A C atom (in C11H19O2; bonded to H and 2 C) of reacted 2,2,6,6-tetramethyl-3,5-heptanedione (enol) (split into C11H19O2 (on Mo) and H (on O)) on p(2×1)-O/Mo(110) (0.5 ML, threefold hollow) (coverage = 0.55/nm2) was studied in PBEsol ΔSCF on r2SCAN+rVV10 geometries (remark: not checked against measurements; other products may be lower), where its core-level C 1s binding-energy shift (relative to C bonded to H and 2 C in gaseous Hthd, after adding the adsorbate-free surface's work function) equals -0.61 eV.

ZnO:Cd (P6_3mc, N_Cd = 5.9×10²⁰ cm⁻³, substitutional on 1.39% of the Zn sublattice) (periodic dopants in charge state q = 0, undoped lattice parameters from r2SCAN, w/o SOC) was studied in r2SCAN (remark: not checked against measurements), where its rms electron–defect scattering matrix element of the dopant multiplied by supercell volume Ω, for q = 0.40 Å⁻¹ at 0.54 eV from the conduction band edge equals 40 eV Å³.

Cd-doped InSb (F-43m, 9.0×10²⁰ cm⁻³, 6.25% of In sites substituted) (periodic impurity array (q = 0), undoped r2SCAN+rVV10 latt. params., w/o SOC) was studied in r2SCAN (remark: not checked against measurements), where its number of free holes per dopant atom equals 1.

Within optB88-vdW//rev-vdW-DF2, the reaction Ta(CH3)3Cl2(g) + (CH3)2NNH2(g) → TaN(s) + HCN(g) + H2(g) + 4 CH3(g) + 2 HCl(g) (remark: this method missed its lab check, putting depositions too far uphill) is found to have an E_elec(products) − E_elec(reactants) of 6.86 eV, a reaction Gibbs energy at 200 °C with all gaseous species at partial pressures of 1 bar of 2.03 eV, a reaction Gibbs energy at 300 °C with all gaseous species at partial pressures of 1 bar of 1.21 eV and a reaction Gibbs energy at 400 °C with all gaseous species at partial pressures of 1 bar of 0.39 eV.